Calculated properties

Within DFT-r2SCAN, tetragonal CuAu6In2 (space group P4_2/mnm, tetragonal) is found to have a modulus of the indium nuclear quadrupole coupling e²Qq/h of 48.5 MHz and a frequency of the uppermost In NQR line of 7.43 MHz.

Within DFT-r2SCAN, orthorhombic CsBF4 (space group Pnma, orthorhombic) is found to have a modulus of the boron nuclear quadrupole coupling e²Qq/h of 0.117 MHz and a frequency of the uppermost B NQR line of 0.064 MHz.

Within DFT-r2SCAN, tetragonal PaUSbN2 (space group I4mm, tetragonal) is found to have a modulus of the nitrogen nuclear quadrupole coupling e²Qq/h of 0.287 MHz and a frequency of the uppermost N NQR line of 0.243 MHz.

tetragonal ZrMnRu2 (space group P4/mmm, tetragonal) was studied in DFT-r2SCAN, where its modulus of the manganese nuclear quadrupole coupling e²Qq/h equals 0.768 MHz, its frequency of the uppermost Mn NQR line equals 0.230 MHz, its Vzz(Ru) equals -4.89 ×10²¹ V/m², its Ru quadrupolar asymmetry parameter ηQ equals 0.28, its modulus of the ruthenium nuclear quadrupole coupling e²Qq/h equals 54.4 MHz and its frequency of the uppermost Ru NQR line equals 16.1 MHz.